{"formula": "triclinic Bi1 O12 Sb7", "sg": "P1, #1", "xc": "HSE06+D3(BJ)", "theoretical direct gap Eg,dir [eV]": 3.290}
{"formula": "rhombohedral ordered Hg0.5Mg0.5S", "sg": "R3m, #160", "xc": "r²SCAN", "formation energy per atom [eV atom⁻¹]": -0.91}
{"formula": "tetragonal Ba1 Ga5 Sc4", "sg": "P4/mmm, #123", "xc": "PET-OMAD-S (machine-learned potential)", "incompressibility [GPa]": 64}
{"formula": "rhombohedral La2 Mg1 Mo1 O6", "sg": "R-3, #148", "xc": "r²SCAN", "cell volume per atom [Å³ per atom]": 12.5}